First-principles data

Li2Mg30Zn8O39 in P-4m2, neutral O vacancy / DFT (r2SCAN) / vacancy-induced change in total magnetic moment 2 μB
Fe2RuAl2Si3 in P-1, triclinic, neutral vacancy on the iron sublattice (V_{Fe}) / DFT (r2SCAN) / vacancy-induced change in total magnetic moment 1.4 μB